Computed values

Rb₂MgPu₂S₆ [No. 12] / r²SCAN+rVV10 shifted to the HSE06 gap / long-wavelength refractive index 2.27 / ε_inf 5.17 / index of refraction n for 589 nm light 2.77 / double refraction at long wavelengths 0.384 / optical birefringence at 589 nm 1.291 / direct absorption onset at α = 1 μm⁻¹ 1.98 eV
Ca₂YbSbO₆ [No. 7] / r²SCAN shifted to the HSE06 gap / long-wavelength refractive index 1.77 / ε_inf 3.15 / index of refraction n for 589 nm light 1.79 / double refraction at long wavelengths 0.028 / optical birefringence at 589 nm 0.029 / Abbe number (νd) 64
Li2HfO3 [C2/c] / r²SCAN shifted to the HSE06 gap / long-wavelength refractive index 1.89 / ε_inf 3.57 / index of refraction n for 589 nm light 1.92 / double refraction at long wavelengths 0.055 / optical birefringence at 589 nm 0.058 / Abbe number (νd) 49
MoO(PO₄) [No. 85] / r²SCAN+U+rVV10 shifted to the HSE06 gap / long-wavelength refractive index 2.05 / ε_inf 4.19 / index of refraction n for 589 nm light 2.12 / double refraction at long wavelengths 0.127 / optical birefringence at 589 nm 0.118 / Abbe number (νd) 14
CsNpTe₂ [No. 166] / r²SCAN+rVV10 shifted to the HSE06 gap / long-wavelength refractive index 2.52 / ε_inf 6.33 / index of refraction n for 589 nm light 3.00 / double refraction at long wavelengths 0.343 / optical birefringence at 589 nm 1.020 / direct absorption onset at α = 1 μm⁻¹ 1.66 eV
Sc(NH₃)₂Cl₃ [No. 2] / r²SCAN+rVV10 shifted to the HSE06 gap / long-wavelength refractive index 1.71 / ε_inf 2.91 / index of refraction n for 589 nm light 1.73 / double refraction at long wavelengths 0.021 / optical birefringence at 589 nm 0.023 / Abbe number (νd) 37
W2(HPO4)3(PO4) [P1] / r²SCAN+U shifted to the HSE06 gap / long-wavelength refractive index 1.85 / ε_inf 3.44 / index of refraction n for 589 nm light 1.87 / double refraction at long wavelengths 0.111 / optical birefringence at 589 nm 0.314 / direct absorption onset at α = 1 μm⁻¹ 1.47 eV
CsP15 [P-1] / r²SCAN+rVV10 shifted to the HSE06 gap / long-wavelength refractive index 2.73 / ε_inf 7.47 / index of refraction n for 589 nm light 3.06 / double refraction at long wavelengths 0.377 / optical birefringence at 589 nm 0.604 / direct absorption onset at α = 1 μm⁻¹ 2.33 eV
Rb₄La₃BiS₈ [No. 166] / r²SCAN shifted to the HSE06 gap+SOC / long-wavelength refractive index 2.28 / ε_inf 5.18 / index of refraction n for 589 nm light 2.44 / double refraction at long wavelengths 0.152 / optical birefringence at 589 nm 0.210 / Abbe number (νd) 8.7
C10H18N2O2 [P-1] / r²SCAN+rVV10 shifted to the HSE06 gap / long-wavelength refractive index 1.60 / ε_inf 2.56 / index of refraction n for 589 nm light 1.62 / double refraction at long wavelengths 0.164 / optical birefringence at 589 nm 0.179 / Abbe number (νd) 46
C₁₂H₁₃N₃O₄S [No. 2] / r²SCAN+rVV10 shifted to the HSE06 gap / long-wavelength refractive index 1.81 / ε_inf 3.29 / index of refraction n for 589 nm light 1.93 / double refraction at long wavelengths 0.187 / optical birefringence at 589 nm 0.324 / direct absorption onset at α = 1 μm⁻¹ 2.16 eV
Ca₃Cd₄ZnO₈ [No. 12] / r²SCAN shifted to the HSE06 gap / long-wavelength refractive index 2.06 / ε_inf 4.25 / index of refraction n for 589 nm light 2.13 / double refraction at long wavelengths 0.010 / optical birefringence at 589 nm 0.011 / direct absorption onset at α = 1 μm⁻¹ 3.15 eV
hexagonal yttrium phosphate / r²SCAN shifted to the HSE06 gap / long-wavelength refractive index 1.65 / ε_inf 2.71 / index of refraction n for 589 nm light 1.66 / double refraction at long wavelengths 0.048 / optical birefringence at 589 nm 0.051 / Abbe number (νd) 66 [measured: YPO4 (I41/amd): refractive index 1.72; YPO4 (xenotime, I41/amd): size of the birefringence 0.095 (at 589 nm)]
SrLaPS [R3m] / r²SCAN+rVV10 shifted to the HSE06 gap / long-wavelength refractive index 2.68 / ε_inf 7.20 / index of refraction n for 589 nm light 3.26 / double refraction at long wavelengths 0.108 / optical birefringence at 589 nm 0.055 / direct absorption onset at α = 1 μm⁻¹ 1.76 eV
Ba₃AsP₂ [No. 189] / r²SCAN+rVV10 shifted to the HSE06 gap / long-wavelength refractive index 2.69 / ε_inf 7.23 / index of refraction n for 589 nm light 2.88 / double refraction at long wavelengths 0.394 / optical birefringence at 589 nm 0.316 / direct absorption onset at α = 1 μm⁻¹ 1.72 eV
Cs₂NaMo₃F₁₂ [No. 166] / r²SCAN+U shifted to the HSE06 gap / long-wavelength refractive index 1.53 / ε_inf 2.35 / index of refraction n for 589 nm light 1.55 / double refraction at long wavelengths 0.028 / optical birefringence at 589 nm 0.029 / Abbe number (νd) 53
TlSb₃S₅ [No. 14] / r²SCAN+rVV10 shifted to the HSE06 gap / long-wavelength refractive index 3.16 / ε_inf 9.97 / index of refraction n for 589 nm light 3.82 / double refraction at long wavelengths 0.416 / optical birefringence at 589 nm 0.780 / direct absorption onset at α = 1 μm⁻¹ 2.21 eV
CaSn₃S₄ [No. 6] / r²SCAN+rVV10 shifted to the HSE06 gap / long-wavelength refractive index 3.62 / ε_inf 13.1 / index of refraction n for 589 nm light 4.38 / double refraction at long wavelengths 0.295 / optical birefringence at 589 nm 0.352 / direct absorption onset at α = 1 μm⁻¹ 0.94 eV
La5Mo4O16 [P1] / r²SCAN+U shifted to the HSE06 gap / long-wavelength refractive index 2.38 / ε_inf 5.67 / index of refraction n for 589 nm light 2.55 / double refraction at long wavelengths 0.159 / optical birefringence at 589 nm 0.260 / direct absorption onset at α = 1 μm⁻¹ 1.94 eV
BaBi₂O₆ [No. 70] / r²SCAN shifted to the HSE06 gap / long-wavelength refractive index 2.01 / ε_inf 4.06 / index of refraction n for 589 nm light 2.11 / double refraction at long wavelengths 0.028 / optical birefringence at 589 nm 0.031 / direct absorption onset at α = 1 μm⁻¹ 3.07 eV
K₃Pb₂USe₆ [No. 12] / r²SCAN+rVV10 shifted to the HSE06 gap / long-wavelength refractive index 2.56 / ε_inf 6.58 / index of refraction n for 589 nm light 2.96 / double refraction at long wavelengths 0.286 / optical birefringence at 589 nm 0.587 / direct absorption onset at α = 1 μm⁻¹ 2.09 eV
AcSAt [No. 166] / r²SCAN+rVV10 shifted to the HSE06 gap / long-wavelength refractive index 2.21 / ε_inf 4.86 / index of refraction n for 589 nm light 2.30 / double refraction at long wavelengths 0.021 / optical birefringence at 589 nm 0.025 / Abbe number (νd) 18
KEu₂I₅ [No. 14] / r²SCAN+rVV10 shifted to the HSE06 gap / long-wavelength refractive index 1.93 / ε_inf 3.71 / index of refraction n for 589 nm light 1.97 / double refraction at long wavelengths 0.003 / optical birefringence at 589 nm 0.005 / Abbe number (νd) 26
bismuth sulfide (Bi₂S₃) [No. 166] / r²SCAN+rVV10 shifted to the HSE06 gap / long-wavelength refractive index 3.52 / ε_inf 12.4 / index of refraction n for 589 nm light 4.43 / double refraction at long wavelengths 0.227 / optical birefringence at 589 nm 0.243 / direct absorption onset at α = 1 μm⁻¹ 1.80 eV [measured: Bi2S3 (orthorhombic, Pnma): electronic permittivity 10.9]